Computed values

When 2H-SiC (space group No. 186) is calculated with SevenNet-0 (machine-learned potential), the structural energy difference relative to the R3m form is 4.96 meV per atom. When cubic BaTiO3 is calculated with r2SCAN meta-GGA (remark: doubtful: it includes the strain energy of another functional's geometry), the structural energy difference relative to the R3m form is 8.18 meV per atom. When CdZnS2 (space group P-4m2) is calculated with DFT (PBE) (remark: doubtful: it includes the strain energy of another functional's geometry), the structural energy difference relative to the R3m form is -14.59 meV per atom. When ordered In0.5Ga0.5O (space group No. 194) is calculated with rev-vdW-DF2, the structural energy difference relative to the R3m form is -153.1 meV per atom. We ran DFT-LDA on ZnS (space group No. 194) and found that its structural energy difference relative to the R3m form is 200.0 meV per atom. We ran PET-OMAD-S (machine-learned potential) on ordered Si0.5Sn0.5 (space group No. 221) and found that its structural energy difference relative to the R3m form is 231.9 meV per atom. We ran DFT (PBEsol) on BiSb (space group No. 186) (remark: doubtful: it includes the strain energy of another functional's geometry) and found that its structural energy difference relative to the R3m form is 173.7 meV per atom.